{"formula": "a-InGaZnO4 (cooling rate 3 K/ps)", "case": "metal with a share of the trapped electrons at an O vacancy holding one H (charge -1; with two electrons trapped on metals)", "xc": "LAK ΔSCF on r2SCAN geometries", "remark": "not checked against measurements; a learned potential made the glass; most sites may ionize in a larger cell; most sites are probably less stable than at charge +1", "site-to-site variation (1σ) in the Zn 2p core-level shift across the 9 sites where the atom in question is Zn [eV]": 0.19}